Simulation summary

CsBaAs (space group P6̄2m, hexagonal) | DFT (PBEsol) (remark: doubtful: the cell is unstable against strain in DFT) | elastic constant C11: 28.05 GPa | elastic constant C12: 30.41 GPa | elastic constant C13: 12.69 GPa | elastic constant C33: 37.16 GPa | elastic constant C44: 5.33 GPa
InCuS (space group R-3m) | MACE-MPA-0 (machine-learned potential) | elastic constant C11: 23.69 GPa | elastic constant C12: 17.73 GPa | elastic constant C13: 15.29 GPa | elastic constant C33: 72.42 GPa | elastic constant C44: 0.91 GPa